First-principles data

| Crystal | Symmetry | Case | Method | Remark | Result | measured |
|---|---|---|---|---|---|---|
| Ge2 Si1 Ta1 | P4̄m2 | - | DFT-PBE | without LO-TO splitting | highest Γ-point phonon frequency 313 1/cm | - |
| Br4 Cs6 O1 | R3̄c | at the lattice parameters of Rb₆OBr₄ | HSE06@PBE | - | calculated band gap 3.6 eV | - |
| Ge1 Sb2 Se4 | I4̄m2 | - | PET-OMAD-S (machine-learned potential) | doubtful: it includes the strain energy of another functional's geometry | formation energy per atom -0.2 eV per atom | - |
| cubic perovskite KPbCl₃ | - | - | revPBE+D3(BJ) | - | calculated band gap 2.2 eV | - |
| Al1 Cu2 Ga1 O4 | P3̄m1 | under biaxial strain of +2.4% in the (0001) plane, other dimensions fixed | hybrid DFT (HSE06) | - | calculated direct band gap 4.096 eV | - |
| Cu1 Pd3 Sn4 | P3̄m1 | - | DFT (r2SCAN) | without LO-TO splitting | highest Γ-point phonon frequency 205 1/cm | - |
| S2 Se1 Sn4 Te1 | - | two-dimensional crystal, at the lattice parameters of Ge₄S₂SeTe | SCAN | doubtful: it relaxed to a cell whose proportions differ from the given one's by over 8% | conduction band minimum below the vacuum level 3.5 eV | - |
| strontium titanium oxide | P4/mbm | - | DFT-PBEsol | - | calculated band gap 1.8 eV | SrTiO3 (perovskite, Pm-3m): band gap = 3.26 eV |
| Ba1 Ca1 Hf2 O6 | P4/mmm | - | HSE06@PBE | - | calculated band gap 5.4 eV | - |
| AlBN2 | P-6m2 | on the lattice of FeBN2 | rev-vdW-DF2 | - | average nearest-neighbor distance ⟨d_NN⟩ 1.630 Å; average of the 3 shortest interatomic distances from the Al site 1.630 Å | - |
| Cl2 O1 Sr2 | Cmmm | - | SevenNet-0+D3(BJ) (machine-learned potential) | - | average volume per atom 24 Å³ per atom | - |
| Ba2 La1 Nb1 O6 | C2/m | under biaxial strain of +1.5% in the (010) plane, other dimensions fixed | PET-OMat-S (machine-learned potential) | - | total energy per atom referenced to zero strain 6.229 meV per atom; mean in-plane stress (negative in compression) 3.827 GPa | - |